HSE06-D3(BJ)//r2SCAN+rVV10 gives the reaction WF6 → WF5* + F* at a full inhibitor layer of acetic acid (bound by AcOH + OH* → C2H3O2* + H2O; 5.4 per nm²) on amorphous Al2O3 with 7.2 OH per 100 Å² of surface (1.11 nm² periodic slab model) (remark: not checked against measurements; one patch of a glass that a learned potential made; other bonds change too; the reference layer relaxed to a lower form; the slab has a lower form) a final-state energy with products adsorbed, relative to reactants at infinite separation of 0.30 eV.

RPBE//rev-vdW-DF2 predicts that the surface reaction CH3N(a) → CH2N(a) + H(a) on the Si termination of hexagonal MoSi2(10-11) (remark: not checked against measurements) has a reaction energy relative to isolated adsorbed species, without coadsorbate interactions of 0.52 eV.

r2SCAN+rVV10 gives the etch step *OH + *OH → *O + H2O(g) (H2O forming from OH and a neighbouring OH; once the site has reacted with 2 HF) on (110)-oriented rutile TiO2 with a bare surface (in-plane supercell area: 1.15 nm2) (remark: not checked against measurements; other bonds change too; sensitive to the slab's thickness; the initial surface may have a lower form) a ΔE_rxn (separated products, best site found) of 1.23 eV.

RPBE//rev-vdW-DF2 gives the surface reaction MoCl4(ads) + B(ads) → MoCl3(ads) + BCl(ads) on Mo(110) (remark: this method puts whole depositions too far uphill) a reaction energy relative to isolated adsorbed species, without coadsorbate interactions of 0.46 eV.

r2SCAN+rVV10//rev-vdW-DF2 predicts that cyclo[CH2CH2CH2CH2CH2CH2CHCH]_ads → cyclo[CH2CH2CH2CHCH2CH2CHCH]_ads + H_ads at the rhodium (111) surface (remark: not checked against measurements; the slab's lower magnetic state isn't used) has a reaction energy relative to isolated adsorbed species, without coadsorbate interactions of 0.12 eV.

r2SCAN+rVV10 predicts that the etch step (*Si)2(*SiCl)GeCl + Cl(g) → Ge-Cl-Si, with the radical bridging the two atoms whose bond has parted (Cl• breaking the Ge-Si dimer bond, from the Ge side; Ge in place of the reacting Si atom) on Si(100)-(2×1) passivated with one Cl per dimer atom (two per dimer) (in-plane supercell area: 1.18 nm2) (remark: not checked against measurements; its electronic state is in doubt; other bonds change too; without the halogen atom's spin-orbit coupling) has a reaction energy relative to the separated reactants of -1.47 eV.

r2SCAN+rVV10//rev-vdW-DF2 gives the reaction Ti(N(CH3)2)3* → Ti(N(CH3)2)2* + N(CH3)2* on Al-terminated Al3Ti(110) (remark: this method puts whole depositions too far uphill; may include the slab's own magnetism) a reaction energy relative to isolated adsorbed species, without coadsorbate interactions of -0.22 eV.

rev-vdW-DF2//r2SCAN+rVV10 gives the reaction RuO4 → RuO3* + O* at a full inhibitor layer of N,N-dimethylaniline (bound by PhNMe2 → C8H10N* + ½ H2; 1.9 per nm²), less one molecule per cell, on bare Ru(0001) (1.57 nm² cell) (remark: not checked against measurements; its electronic state is in doubt) a final-state energy with products adsorbed, relative to reactants at infinite separation of -5.04 eV.